Calculated properties

Within HISS, Ba<sub>2</sub>MgAl<sub>3</sub>Ge<sub>4</sub> (C222, orthorhombic) is found to have a DOS within ~0.4 eV of E<sub>F</sub> of 0.216 states/eV per atom.